Ba6AuN2 (C2/m) by r²SCAN+rVV10 => formation energy -0.53 eV/atom
(100)-oriented Mo₂VS₄ surface (C2/m), terminated by S over V by r2SCAN meta-GGA => work function 5.87 eV
(100)-oriented InZnCaSr surface (F-43m), terminated by a half-occupied layer of SrCa over ZnIn by r2SCAN meta-GGA => work function 2.50 eV
(10-1)-oriented PaRb₂F₇ surface (C2/c), terminated by F over Rb, from the bulk band edges by r2SCAN meta-GGA => electron affinity 3.33 eV
Nb₂Ba₄TeO₁₂ (R3m), substitutional Ti on the Nb site (TiNb), site 3a at 0 0 0.29 by r²SCAN with HSE06 band edges => zero phonon line (electron capture at charge 0) 3.52 eV, relaxation energy (electron capture at charge 0) 1.03 eV, mean phonon energy (electron capture at charge 0) 50 meV, lower bound on the Huang Rhys factor (electron capture at charge 0) 20.4, classical barrier to nonradiative capture (electron capture at charge 0) 1.50 eV, emission peak if radiative (electron capture at charge 0) 2.49 eV
zinc-blende InP (F-43m), In vacancy by HSE06 hybrid DFT (remark: v_In(0) can rearrange into a lower defect; the host may rearrange around v_In(0); v_In can rearrange into a lower defect) => net spin moment (charge 0) 1 μB
BN, Clᵢ diffusion, hexagonal, -1 charge state by CCSD(T) embedded in RPA+ (remark: this method missed its lab check) => migration barrier (within the (0 0 1) plane) 0.25 eV
CuAu-I-type Ga₂SbAs, interstitial As (Asᵢ) by r²SCAN+rVV10 with HSE06 band edges => zero phonon line (hole capture at charge -1) 0.34 eV, relaxation energy (hole capture at charge -1) 0.15 eV, mean phonon energy (hole capture at charge -1) 18 meV, lower bound on the Huang Rhys factor (hole capture at charge -1) 8.5, classical barrier to nonradiative capture (hole capture at charge -1) 0.06 eV
CuₓAg₁₋ₓGaSe₂ (x = 0.375) (I-42d), random solid solution by r2SCAN meta-GGA => mixing energy 8.7 meV/atom, interaction parameter 0.148 eV per shared site, density 5.59 g/cm³, volume above Vegard's law -0.1 %
V₂O₅ (Cc), Li at an interstitial site (Liᵢ), in the growth that favours it most by r²SCAN with HSE06 band edges (remark: further charges may be stable) => formation energy with Fermi level in mid gap -0.93 eV
Ba2TeSe2 (I4/mmm), As on Se's site by r²SCAN+rVV10 with HSE06 band edges => emission width at 300 K (electron capture at charge 0) 0.34 eV
(110)-oriented TiScN₂ surface (P4/mmm), terminated by TiScN2 over TiScN2 by r2SCAN meta-GGA => outer atoms move out from slab middle (Ti) -0.20 Å, outer atoms move out from slab middle (N) -0.02 Å, outer atoms move out from slab middle (Sc) 0.02 Å